Σ31 (651)[-111] symmetric tilt grain boundary in CsCl-type RuAl
functional: r2SCAN
remark: not checked against measurements
grain boundary energy: 1.579 J/m2
area-normalized excess volume: 0.26 angstrom

dissociation of adsorbed RhCl3 into adsorbed RhCl2 and Cl on Rh(211)
functional: RPBE//rev-vdW-DF2
remark: this method puts whole depositions too far uphill
ΔrE for separately adsorbed species: -0.63 eV